Calculated properties

substitutional Si on the Ta site in amorphous Ta2N, sample mean, one value per site | RPBE on r2SCAN geometries (remark: not checked against measurements; a learned potential made the glass; some hops don't start from their lowest state; only 2 sites gave a value; sites were chosen for an easy hop of the host's atom) | E_bind to an adjacent Ta vacancy (> 0 for attraction): 0.25 eV | ΔE_a vs Ta self-diffusion, vacancy hop (barrier difference − binding): -0.94 eV
substitutional Ru on the Ta site in amorphous Ta75Si25, sample mean, one value per site | RPBE on r2SCAN geometries (remark: not checked against measurements; a learned potential made the glass; sites were chosen for an easy hop of the host's atom) | E_bind to an adjacent Ta vacancy (> 0 for attraction): -0.01 eV | migration barrier into a neighboring Ta vacancy: 1.11 eV | ΔE_a vs Ta self-diffusion, vacancy hop (barrier difference − binding): 0.66 eV